DFT results

According to r2SCAN, Ga2In2PAs3 in R3m, rhombohedral has an a of 4.127 Å, a lattice constant c of 40.57 Å, a ρ_calc of 5.201 g/cc and a mean nearest-neighbour distance of 2.493 Å.
At the r2SCAN level, PtHfSe2Te2 in P2/m, monoclinic (at a pressure of 6 GPa) shows an a of 6.219 Å, a cell length b of 3.783 Å, a lattice constant c of 5.908 Å, a ρ_calc of 9.403 g/cc, a mean nearest-neighbour distance of 2.618 Å and a min. Pt–1NN distance of 2.521 Å.
At the PBEsol level, GaPtMn2 in Pmmm, orthorhombic shows an a of 2.748 Å, a cell length b of 3.755 Å, a lattice constant c of 5.250 Å, a ρ_calc of 11.49 g/cc, a mean nearest-neighbour distance of 2.620 Å and a min. Mn–1NN distance of 2.615 Å.
According to PBE, ordered ScGa0.5Al0.5 in Cmmm, orthorhombic (+1.6% biaxial strain parallel to (100)) has an a of 6.185 Å, a cell length b of 7.890 Å, a lattice constant c of 3.195 Å, a ρ_calc of 3.975 g/cc, a mean nearest-neighbour distance of 2.972 Å and a min. Ga–1NN distance of 2.972 Å.
According to PBEsol, ordered PtGe0.5Si0.5 in P21/m, monoclinic (+0.5% biaxial strain parallel to (001)) has an a of 5.680 Å, a cell length b of 3.655 Å, a lattice constant c of 6.003 Å, a ρ_calc of 13.08 g/cc, a mean nearest-neighbour distance of 2.440 Å and a min. Pt–1NN distance of 2.405 Å.
At the PBE+D3(BJ) level, ReMoW2Te8 in Pm, monoclinic shows an a of 6.277 Å, a cell length b of 3.441 Å, a lattice constant c of 13.59 Å, a ρ_calc of 9.478 g/cc, a mean nearest-neighbour distance of 2.714 Å and a conventional-cell β of 94.47 degrees.
According to PBE, Pd2Cr4B in Fd-3m, cubic has an a of 11.26 Å.
According to r²SCAN+D3(BJ), SnZrS3Se in P3m1, trigonal (+0.75% biaxial strain parallel to (0001)) has an a of 3.723 Å, a lattice constant c of 11.96 Å, a ρ_calc of 4.454 g/cc, a mean nearest-neighbour distance of 2.595 Å, a min. Sn–1NN distance of 2.586 Å and a d_max from Sn to its first coordination shell of 2.587 Å.
According to PBE, Zr3PbSr2O9 in P4/mmm, tetragonal (at a pressure of 4 GPa) has an a of 4.144 Å, a lattice constant c of 12.44 Å, a ρ_calc of 6.221 g/cc, a mean nearest-neighbour distance of 2.238 Å and a ⟨dNN⟩ (Zr site, 6-fold coordination) of 2.072 Å.
At the PBEsol level, Al2GaN3 in P3m1, trigonal shows an a of 3.136 Å, a lattice constant c of 15.17 Å, a ρ_calc of 4.261 g/cc and a mean nearest-neighbour distance of 1.906 Å.
At the PBEsol level, FeCrSiGe in P21 (+1% biaxial strain in the (100) plane) shows an a of 4.553 Å, a cell length b of 4.588 Å, a lattice constant c of 4.633 Å, a ρ_calc of 7.158 g/cc, a mean nearest-neighbour distance of 2.319 Å and a min. Si–1NN distance of 2.263 Å.
At the PBEsol level, CdZn2O3 in P63mc shows an a of 3.315 Å, a lattice constant c of 16.50 Å, a ρ_calc of 6.159 g/cc, a mean nearest-neighbour distance of 1.990 Å, a min. Zn–1NN distance of 1.938 Å and a d_max from Zn to its first coordination shell of 2.005 Å.